Within r2SCAN-D4//ωB97X-D3(BJ), electron-impact cracking of RuCl3(NH2) gas to RuCl2(NH2)⁺ + Cl + 2e⁻ (remark: not checked against measurements) is found to have a thermochemical threshold energy at 0 K of 11.14 eV.
NTi (space group Fm-3m) (in tension along [100], other stresses relaxed) was studied in r²SCAN, where its strain energy (at 1% tensile strain) equals 1.7 meV/atom, its strain energy (at 2.5% tensile strain) equals 9.8 meV/atom, its strain energy (at 5% tensile strain) equals 35.1 meV/atom and its strain energy (at 7.5% tensile strain) equals 71.4 meV/atom.